formula	system	functional	remark	result
SiO2/GaN(1-100) interface	N dangling bond (backed by three Ga) (charge 0; spin moment 1 μB; 1.0 Å into the GaN from the interface; nearest its centre are N at 0.0 Å, Ga at 1.9 Å and Ga at 1.9 Å) in a stack	PBEsol on HSE06 geometries	atoms' shifts narrowly missed their lab check; one small model of the interface	initial-state N 1s binding energy shift due to the defect, for a single atom 0.0 Å from the defect centre 0.28 eV; mean initial-state Ga 2p core-level shift (CLS) in binding energy due to the defect for 3 atoms at 1.9 Å from its centre -0.05 eV; mean initial-state N 1s core-level shift (CLS) in binding energy due to the defect for 2 atoms at 3.0 Å from its centre 0.07 eV; mean initial-state N 1s core-level shift (CLS) in binding energy due to the defect for 2 atoms at 3.1 Å from its centre -0.01 eV; mean initial-state N 1s core-level shift (CLS) in binding energy due to the defect for 3 atoms at 3.2 Å from its centre -0.01 eV; initial-state O 1s binding energy shift due to the defect, for a single atom 3.2 Å from the defect centre 0.05 eV
Si2N2O/Si(001)	Si dangling bond (backed by two N and one O) with added F (charge 0; 3.2 Å into the amorphous Si2N2O from the interface; nearest its centre are F at 0.8 Å, Si at 0.8 Å and O at 1.9 Å) in a stack	PBEsol on HSE06 geometries	atoms' shifts narrowly missed their lab check; one small model of the interface	initial-state N 1s binding energy shift due to the defect, for a single atom 3.4 Å from the defect centre 0.06 eV; initial-state N 1s binding energy shift due to the defect, for a single atom 3.5 Å from the defect centre 0.04 eV; initial-state Si 2p binding energy shift due to the defect, for a single atom 3.7 Å from the defect centre 0.07 eV; initial-state N 1s binding energy shift due to the defect, for a single atom 3.8 Å from the defect centre -0.01 eV; initial-state Si 2p binding energy shift due to the defect, for a single atom 3.8 Å from the defect centre -0.12 eV
TaN(001)/a-SiO2/TaN(001) MIM structure with 4.0 added oxygen atoms per nm²	O on N's site (in the electrode's outer plane; nearest its centre are O at 0.0 Å, Ta at 2.2 Å and Ta at 2.3 Å) in a stack	PBEsol on r²SCAN geometries	atoms' shifts narrowly missed their lab check; one small model of the interface	mean defect-induced chemical shift of the nitrogen 1s binding energy (initial state, 2 atoms, lower-valued of 2 environments at 2.9 Å from the defect centre) -0.01 eV; change in N 1s binding energy on introducing the defect (initial-state model, single atom, higher in value of 2 kinds of site 2.9 Å from the defect centre) 0.10 eV; defect-induced N 1s core-level binding energy shift (initial-state approximation, single atom at 3.0 Å from the defect centre, lower-valued of 2 groups there) -0.01 eV; change in N 1s binding energy on introducing the defect (initial-state model, 2-atom average for the higher-valued of 2 kinds of site 3.0 Å from the defect centre) 0.10 eV; initial-state N 1s binding energy shift due to the defect, for a single atom 3.1 Å from the defect centre 0.06 eV; initial-state O 1s binding energy shift due to the defect, for a single atom 3.1 Å from the defect centre 0.17 eV
Si3N4 on the polar faces of Al0.25Ga0.75N	interstitial H (charge +1; 3.9 Å into the Al0.25Ga0.75N from the interface at the metal face (0001) of Al0.25Ga0.75N; nearest its centre are H at 0.0 Å, N at 1.0 Å and Ga at 2.0 Å) in a stack	PBEsol on HSE06 geometries	atoms' shifts narrowly missed their lab check; one small model of the interface	initial-state N 1s binding energy shift due to the defect, for a single atom 2.7 Å from the defect centre 0.42 eV; initial-state N 1s binding energy shift due to the defect, for a single atom 2.8 Å from the defect centre 0.72 eV; initial-state Ga 2p binding energy shift due to the defect, for a single atom 3.0 Å from the defect centre 0.42 eV; initial-state N 1s binding energy shift due to the defect, for a single atom 3.1 Å from the defect centre 0.38 eV; initial-state N 1s binding energy shift due to the defect, for a single atom 3.2 Å from the defect centre 0.71 eV; initial-state Ga 2p binding energy shift due to the defect, for a single atom 3.2 Å from the defect centre 0.41 eV
a-HfO2/a-SiO2 MIM structure (TiN(001) electrodes, added O dose of 1.7 × 10¹⁴ atoms/cm²)	O on N's site (in the electrode's outer plane against the amorphous HfO2; nearest its centre are O at 0.0 Å, Ti at 2.1 Å and Ti at 2.2 Å) in a stack	PBEsol on r²SCAN geometries	atoms' shifts narrowly missed their lab check; one small model of the interface; the stack has a lower, rebuilt form	mean initial-state N 1s core-level shift (CLS) in binding energy due to the defect for 4 atoms at 3.0 Å from its centre 0.02 eV